- BrF2IO2Sn4 (Cmm2, no. 35): PBEsol+D3 (remark: doubtful: it includes the strain energy of another functional's geometry) formation energy referenced to the Cmme phases of Sn2OFBr and Sn2OFI 19.44 meV atom⁻¹